DFT results

Calculations on a (1 0 0)-oriented surface of Ca2MgPdPt (space group #44) (film 4.3 angstroms in thickness) with DFT (PBE) yield a mean distance to the nearest neighbour of 2.701 Å, a distance between the film's outermost nuclei of 3.330 Å and a shortest distance between two atoms of 2.546 Å. Calculations on a (11-20)-oriented surface of BInP2 (space group #160) (film 5.5 angstroms in thickness) with DFT (PBE) yield a mean distance to the nearest neighbour of 2.087 Å, a distance between the film's outermost nuclei of 4.373 Å and a shortest distance between two atoms of 1.912 Å. With DFT (PBE), we obtain for a (11-20)-oriented surface of CdS4Zn3 (space group #156) (film 5.9 angstroms in thickness) a mean distance to the nearest neighbour of 2.323 Å, a distance between the film's outermost nuclei of 4.535 Å and a shortest distance between two atoms of 2.266 Å. Calculations on a freestanding sheet of Bi2S3Sb2SeTe2 with DFT (PBE) yield a mean distance to the nearest neighbour of 2.801 Å, a height between the outermost atoms of 7.478 Å, a lattice constant a of 4.135 Å, a lattice constant b of 7.131 Å, a mean distance from Te to its 3 nearest neighbours of 3.031 Å and a mean distance from S to its 3 nearest neighbours of 2.803 Å. Calculations on a (1 0 0)-oriented surface of HfSi2Zr (space group #31) (film 5.6 angstroms in thickness) with DFT (PBEsol) yield a mean distance to the nearest neighbour of 2.527 Å, a distance between the film's outermost nuclei of 3.953 Å and a shortest distance between two atoms of 2.405 Å. With DFT (PBEsol), we obtain for a (1 0 0)-oriented surface of SeSn2Te (space group #12) (film 7.1 angstroms in thickness) a mean distance to the nearest neighbour of 2.865 Å, a distance between the film's outermost nuclei of 6.107 Å and a shortest distance between two atoms of 2.812 Å. Calculations on a freestanding sheet of MoO4W (space group #8) (5-layer) with PBE+D3(BJ) yield a mean distance to the nearest neighbour of 2.030 Å, a height between the outermost atoms of 22.46 Å and a mean spacing of the layers of 4.998 Å. With DFT (PBE), we obtain for a (1 0 0)-oriented surface of GeSc2Se2Te2 (space group #44) (film 8.5 angstroms in thickness) a mean distance to the nearest neighbour of 2.681 Å, a distance between the film's outermost nuclei of 6.991 Å and a shortest distance between two atoms of 2.539 Å. Calculations on a freestanding sheet of Al2Ga2S2SeTe with DFT (r2SCAN) yield a mean distance to the nearest neighbour of 2.408 Å, a height between the outermost atoms of 4.885 Å, a lattice constant a of 3.760 Å, a lattice constant b of 6.500 Å, a mean distance from Ga to its 4 nearest neighbours of 2.500 Å and a mean distance from Al to its 4 nearest neighbours of 2.424 Å. With DFT (PBEsol), we obtain for a (1 1 0)-oriented surface of Ge3Sn4 (space group #12) (film 8.0 angstroms in thickness) a mean distance to the nearest neighbour of 2.786 Å, a distance between the film's outermost nuclei of 6.444 Å and a shortest distance between two atoms of 2.667 Å. With DFT (PBEsol), we obtain for a (0 1 0)-oriented surface of Hf2O7Y2 (space group #12) (film 14.1 angstroms in thickness) a mean distance to the nearest neighbour of 2.003 Å, a distance between the film's outermost nuclei of 12.90 Å and a shortest distance between two atoms of 1.926 Å. With DFT (PBEsol), we obtain for a (1 1 0)-oriented surface of CsCl-type AuMg (film 18.4 angstroms in thickness) a mean distance to the nearest neighbour of 2.799 Å, a distance between the film's outermost nuclei of 16.26 Å and a shortest distance between two atoms of 2.749 Å.